Calculated properties

| Crystal | Space group | System | Theory | Remark | Result |
|---|---|---|---|---|---|
| Ag2HgGeSe3S | Cm, monoclinic | electrons | r2SCAN + SOC | The undoped crystal's own electrons and holes change the coefficient by 10 μV/K or more up to 10¹⁸ per cm³ at 600 K and up to 10¹⁹ at 900 K, and the second set's often at heavier doping and lower temperature too. Those values hang on the gap, and on giving electrons and holes the same relaxation time. r2SCAN usually makes a gap too narrow. HSE06 gives these bands a gap of 0.82 eV | Seebeck coefficient (1e+18 cm⁻³ doping, 900 K) -146 uV/K; Seebeck coefficient (1e+19 cm⁻³ doping, 900 K) -167 uV/K; Seebeck coefficient (1e+20 cm⁻³ doping, 900 K) -96 uV/K |
| Ba3Y2WO9 | P-3m1, trigonal | holes | HSE06 + SOC | - | Seebeck coefficient (1e+18 cm⁻³ doping, 900 K) 832 uV/K; Seebeck coefficient (1e+19 cm⁻³ doping, 900 K) 633 uV/K; Seebeck coefficient (1e+20 cm⁻³ doping, 900 K) 436 uV/K; Seebeck coefficient (1e+21 cm⁻³ doping, 900 K) 245 uV/K |
| Pb2ZrTiO6 | P4mm, tetragonal | electrons | r2SCAN + SOC | - | Seebeck coefficient (1e+18 cm⁻³ doping, 900 K) -694 uV/K; Seebeck coefficient (1e+19 cm⁻³ doping, 900 K) -497 uV/K; Seebeck coefficient (1e+20 cm⁻³ doping, 900 K) -309 uV/K; Seebeck coefficient (1e+21 cm⁻³ doping, 900 K) -143 uV/K |
| Sr2Sc2O5 | P4/mmm | electrons | HSE06 + SOC | - | Seebeck coefficient (1e+18 cm⁻³ doping, 900 K) -603 uV/K; Seebeck coefficient (1e+19 cm⁻³ doping, 900 K) -406 uV/K; Seebeck coefficient (1e+20 cm⁻³ doping, 900 K) -215 uV/K; Seebeck coefficient (1e+21 cm⁻³ doping, 900 K) -70 uV/K |
| SnAs4Se7 | P-3m1, trigonal | electrons | r2SCAN + SOC | The undoped crystal's own electrons and holes change the coefficient by 10 μV/K or more up to 10¹⁹ per cm³ at 600 K and up to 10¹⁹ at 900 K, and the second set's often at heavier doping and lower temperature too. Those values hang on the gap, and on giving electrons and holes the same relaxation time. r2SCAN usually makes a gap too narrow. HSE06 gives these bands a gap of 0.42 eV | Seebeck coefficient (1e+18 cm⁻³ doping, 900 K) -70 uV/K; Seebeck coefficient (1e+19 cm⁻³ doping, 900 K) -120 uV/K; Seebeck coefficient (1e+20 cm⁻³ doping, 900 K) -173 uV/K; Seebeck coefficient (1e+21 cm⁻³ doping, 900 K) -123 uV/K |
| ordered Hg0.25Cd0.75S | P-43m, cubic | electrons | HSE06 + SOC | - | Seebeck coefficient (1e+18 cm⁻³ doping, 900 K) -397 uV/K; Seebeck coefficient (1e+19 cm⁻³ doping, 900 K) -209 uV/K; Seebeck coefficient (1e+20 cm⁻³ doping, 900 K) -74 uV/K |
| ordered In0.5Al0.5O | R-3m, rhombohedral | electrons | r2SCAN + SOC | The undoped crystal's own electrons and holes change the coefficient by 10 μV/K or more up to 10¹⁸ per cm³ at 300 K, up to 10¹⁹ at 600 K and up to 10²⁰ at 900 K, and the second set's often at heavier doping and lower temperature too. Those values, of which some even have their sign reversed, hang on the gap, and on giving electrons and holes the same relaxation time. r2SCAN usually makes a gap too narrow. HSE06 gives these bands a gap of 0.38 eV | Seebeck coefficient (1e+18 cm⁻³ doping, 900 K) 87 uV/K; Seebeck coefficient (1e+19 cm⁻³ doping, 900 K) 42 uV/K; Seebeck coefficient (1e+20 cm⁻³ doping, 900 K) -224 uV/K; Seebeck coefficient (1e+21 cm⁻³ doping, 900 K) -123 uV/K |
| RbDyS2 | R-3m, rhombohedral | holes | r2SCAN + SOC | - | Seebeck coefficient (1e+18 cm⁻³ doping, 900 K) 713 uV/K; Seebeck coefficient (1e+19 cm⁻³ doping, 900 K) 515 uV/K; Seebeck coefficient (1e+20 cm⁻³ doping, 900 K) 322 uV/K; Seebeck coefficient (1e+21 cm⁻³ doping, 900 K) 158 uV/K |
| La3Ge3Cl2 | C2/m, monoclinic | electrons | HSE06 + SOC | - | Seebeck coefficient (1e+18 cm⁻³ doping, 900 K) -26 uV/K; Seebeck coefficient (1e+19 cm⁻³ doping, 900 K) -26 uV/K; Seebeck coefficient (1e+20 cm⁻³ doping, 900 K) -25 uV/K; Seebeck coefficient (1e+21 cm⁻³ doping, 900 K) -20 uV/K |
| Al3BC | P63/mmc, hexagonal | electrons | HSE06 + SOC | - | Seebeck coefficient (1e+18 cm⁻³ doping, 900 K) -559 uV/K; Seebeck coefficient (1e+19 cm⁻³ doping, 900 K) -395 uV/K; Seebeck coefficient (1e+20 cm⁻³ doping, 900 K) -208 uV/K; Seebeck coefficient (1e+21 cm⁻³ doping, 900 K) -85 uV/K |
| S | P3221, trigonal | holes | r2SCAN + SOC | - | Seebeck coefficient (1e+18 cm⁻³ doping, 900 K) 769 uV/K; Seebeck coefficient (1e+19 cm⁻³ doping, 900 K) 570 uV/K; Seebeck coefficient (1e+20 cm⁻³ doping, 900 K) 373 uV/K; Seebeck coefficient (1e+21 cm⁻³ doping, 900 K) 180 uV/K |
| Y2SnSe4 | C2/m | holes | r2SCAN + SOC | The undoped crystal's own electrons and holes change the coefficient by 10 μV/K or more up to 10¹⁸ per cm³ at 900 K, and the second set's often at heavier doping and lower temperature too. Those values hang on the gap, and on giving electrons and holes the same relaxation time. r2SCAN usually makes a gap too narrow. HSE06 gives these bands a gap of 1.20 eV | Seebeck coefficient (1e+18 cm⁻³ doping, 900 K) 418 uV/K; Seebeck coefficient (1e+19 cm⁻³ doping, 900 K) 389 uV/K; Seebeck coefficient (1e+20 cm⁻³ doping, 900 K) 205 uV/K; Seebeck coefficient (1e+21 cm⁻³ doping, 900 K) 76 uV/K |
| CsSrCl3 | P4/mbm, tetragonal | holes | r2SCAN + SOC | - | Seebeck coefficient (1e+18 cm⁻³ doping, 900 K) 878 uV/K; Seebeck coefficient (1e+19 cm⁻³ doping, 900 K) 679 uV/K; Seebeck coefficient (1e+20 cm⁻³ doping, 900 K) 481 uV/K; Seebeck coefficient (1e+21 cm⁻³ doping, 900 K) 285 uV/K |
| Ta2O5 | C2, monoclinic | holes | r2SCAN + SOC | - | Seebeck coefficient (1e+18 cm⁻³ doping, 900 K) 773 uV/K; Seebeck coefficient (1e+19 cm⁻³ doping, 900 K) 575 uV/K; Seebeck coefficient (1e+20 cm⁻³ doping, 900 K) 379 uV/K; Seebeck coefficient (1e+21 cm⁻³ doping, 900 K) 202 uV/K |
| antiperovskite Sc3InC | Pm-3m, cubic | electrons | HSE06 + SOC | - | Seebeck coefficient (1e+18 cm⁻³ doping, 900 K) -13 uV/K; Seebeck coefficient (1e+19 cm⁻³ doping, 900 K) -16 uV/K; Seebeck coefficient (1e+20 cm⁻³ doping, 900 K) -34 uV/K; Seebeck coefficient (1e+21 cm⁻³ doping, 900 K) -81 uV/K |
| LiC5H3O2N4·2H2O | P1, triclinic | electrons | HSE06 + SOC | - | Seebeck coefficient (1e+18 cm⁻³ doping, 900 K) -730 uV/K; Seebeck coefficient (1e+19 cm⁻³ doping, 900 K) -532 uV/K; Seebeck coefficient (1e+20 cm⁻³ doping, 900 K) -334 uV/K; Seebeck coefficient (1e+21 cm⁻³ doping, 900 K) -140 uV/K |